Computed values

With PET-OMAD-S (machine-learned potential), we obtain for ZrBe5 (R32) a heat of formation of 0.33 eV atom⁻¹.

With LDA, we obtain for the (010) face of ruthenium nickel silicide (RuNiSi2) (Pmn21) (16.4 Å thick) a work function of 4.75 eV.

Calculations on the (11-20) face of magnesium scandium gallium oxide (MgScGaO4) (R3m) (4.9 Å thick) with MACE-MPA-0 (machine-learned potential) yield a surface formation energy of 1.19 J m-2.

Calculations on a (010)-oriented slab of intermetallic TaMo (approx. thickness: 9 Å, orientation: {110} (parent cubic basis), substitution: W for outermost Ta) with PBEsol yield an average DOS within approximately ±0.2 eV of the Fermi level of 0.763 states/eV per atom.

Calculations on the (100) face of BGeLiO4 (I-4) (9.1 Å thick) with PBE yield a computed band gap of 3.31 eV.

In the lab, NbS2 (P63/mmc) shows a = 3.31, c = 11.89 Å (hexagonal, two-layer) and a density of 4.41 g/cm³ (hexagonal). With r2SCAN+D3(BJ), we obtain for 2H-NbS2 (P63/mmc) an a of 3.334 Å, a lattice parameter c of 12.21 Å, a volumetric mass density of 4.437 g/cm³, an average nearest-neighbour interatomic distance of 2.472 Å and a mean interlayer spacing ⟨d⟩ of 6.105 Å.

Calculations on the (001) face of niobium hydride (NbH) (I4/mmm) (9.8 Å thick) with PBEsol yield a geometric slab thickness excluding atomic radii of 8.026 Å and a minimum interatomic distance of 1.864 Å.

Calculations on the (010) face of cobalt platinum silicide (CoPtSi2) (Pmc21) (17.7 Å thick) with r2SCAN yield a surface formation energy of 2.23 J m-2.

With r2SCAN, we obtain for F_O (next to 2 Ir and 1 Ti) in titanium iridium niobium oxide (TiIr2NbO8) (Cmmm) (site fraction 1/16) an a of 6.567 Å, a unit-cell parameter b of 6.532 Å, a lattice parameter c of 6.229 Å, an avg. dopant–NN distance (3 neighbors) of 2.109 Å and a change in cell volume per atom of 1.054 %.

With PBE+D3(BJ), we obtain for Sn2NBr (Pmn21) an a of 3.636 Å, a unit-cell parameter b of 10.87 Å, a lattice parameter c of 4.644 Å, a volumetric mass density of 5.992 g/cm³, an average nearest-neighbour interatomic distance of 2.386 Å and a mean interlayer spacing ⟨d⟩ of 10.87 Å.

With LDA, we obtain for the (100) face of B19 IrW (13.3 Å thick) a computed band gap of 0.00 eV.

Calculations on ordered Hf0.25Ti0.75O2 (I-42m) with PBEsol yield a mean electronic dielectric constant ε_∞ of 7.069, a n_avg (long-wavelength limit, mean over directions) of 2.659 and a n_e − n_o of -0.341.

With PBEsol, we obtain for Al_Ni in hexagonal NiSe (site fraction 1/16) an average DOS within approximately ±0.4 eV of the Fermi level of 0.656 states/eV per atom.

Calculations on potassium bismuth sulfide (KBiS2) (R-3m) with r2SCAN yield a heat of formation of -0.95 eV atom⁻¹.

Calculations on Si substituting for Ga (next to 4 Bi) in InGa2SbBi2 (P3m1) (1 in 8) with PBEsol yield an average DOS within approximately ±0.4 eV of the Fermi level of 0.155 states/eV per atom.

With HSE06@PBE, we obtain for the (10-10) surface of wurtzite AlP (P63mc) (10.0 Å film) a VBM depth below vacuum of 6.15 eV.

With r2SCAN, we obtain for intermetallic TiMoCo6 (P-6m2) an average DOS within approximately ±0.4 eV of the Fermi level of 0.899 states/eV per atom.

With PBE, we obtain for intermetallic HfZr5 (P6/mmm) a computed band gap of 0.00 eV.

Calculations on the (110) face of intermetallic Mn3Zn2Al (P4/mmm) (5.8 Å thick) with AM05 yield a net magnetization of 1.56 Bohr magnetons per atom.

With PBE, we obtain for Fe_Co (site 2 of 2) in cobalt nickel silicide (Co3NiSi8) (Fmmm) (site fraction 1/6) an average DOS within approximately ±0.4 eV of the Fermi level of 0.331 states/eV per atom.

With PBEsol, we obtain for the (001) surface of Li2AgSn2 (I41/amd) (14.9 Å film) a surface formation energy of 1.09 J m-2.

Calculations on Sn_Si⁰ (site 1 of 2) in GeN8Si2Sn3 (Pm) (28-atom host supercell) with PBE yield an avg. 1NN radial relaxation around the defect (+ outward, − inward) of 0.221 Å and a greatest distance moved by any host atom of 0.352 Å.

With LDA, we obtain for the (10-11) surface of GeSb2Te4 (R-3m) (3.8 Å film) a surface formation energy of 0.52 J m-2.

Calculations on a free-standing 2D crystal of 2H-S2Ta (4-layer) with WC yield an average DOS within approximately ±0.2 eV of the Fermi level of 0.748 states/eV per atom.